When AgInGeSe4 (I-4) is calculated with AM05, the computed E_g^dir is 0.857 eV.
When GaAl3N3As (P3m1) (under biaxial strain of -2.4% in the (0001) plane, other dimensions fixed) is calculated with HSE06, the computed band gap E_g is 0.00 eV.
We ran HISS on MgAl5 (P-62m) and found that its computed band gap E_g is 0.00 eV.
We ran SevenNet-0 (machine-learned potential) on Sr3VPO8 (R3m) and found that its bulk modulus B is 77 GPa.
We ran LDA on Ga7P2N3Sb2 (R3m) (remark: doubtful: it includes the strain energy of another functional's geometry) and found that its formation energy is -0.11 eV/atom.
When LaRuAsO (P4/nmm) is calculated with LDA, the formation energy is -2.07 eV/atom.
We ran vdW-DF2 on SnSi4O9 (C2) and found that its computed E_g^dir is 3.146 eV.
When CdZn2SSe2 (Cm) is calculated with r²SCAN, the unit-cell edge length a is 13.44 angstrom, the unit cell dimension b is 4.020 angstrom, the c is 5.744 angstrom, the volumetric mass density is 5.115 g/cm3, the mean NN distance is 2.416 angstrom and the interaxial angle β in the conventional cell is 115.0 deg.
When Sr4Sb2O (I4mm) (on the lattice of Sr4Bi2O) is calculated with LDA (remark: doubtful), the mean electronic dielectric constant ε_∞ is 9.665 and the polarization-averaged long-wavelength refractive index is 3.109.
When Hf2ZrTiO8 (Cmm2) (+2.4% (001) biaxial strain) is calculated with r²SCAN, the unit-cell edge length a is 6.916 angstrom, the unit cell dimension b is 6.939 angstrom, the c is 6.249 angstrom, the volumetric mass density is 6.912 g/cm3, the mean NN distance is 2.036 angstrom and the shortest Hf–X distance (X in the first shell) is 2.078 angstrom.
When Cd3Be2S4Te (R3m) is calculated with r²SCAN, the volumetric mass density is 4.498 g/cm3, the mean NN distance is 2.325 angstrom, the unit-cell edge length a is 3.976 angstrom, the c is 49.43 angstrom and the average of the 4 shortest interatomic distances from the Be site is 2.327 angstrom.
When Zn2Ga3AlO8 (R-3m) is calculated with r²SCAN (remark: without LO-TO splitting), the ω_max(Γ) is 725 1/cm.
We ran optB86b-vdW on Y6AlGaN2 (Fm-3m) and found that its bulk modulus B is 94 GPa.
We ran PBEsol on AlB7N8 (P3m1) (+1% (0001) biaxial strain) and found that its cell volume per atom is 6.5 Å³/atom.
When Cu2HgSnSe2Te2 (Fmm2) is calculated with optB88-vdW (remark: without LO-TO splitting), the ω_max(Γ) is 187 1/cm.
We ran r2SCAN+rVV10 on Ag2In4Ni2Bi3Sb (C2) and found that its electronic DOS in a window of about ±0.4 eV centered on the Fermi energy is 0.442 states/eV per atom.